| formula | symmetry | theory | a-axis lattice constant [angstrom] | unit-cell edge length c [angstrom] | mass density [g/cm³] | mean nearest-neighbour distance [angstrom] | avg. interlayer spacing [angstrom] |
|---|---|---|---|---|---|---|---|
| GeSb2Se2Te2 | #160 | rev-vdW-DF2 | 4.145 | 40.23 | 6.068 | 2.879 | 13.41 |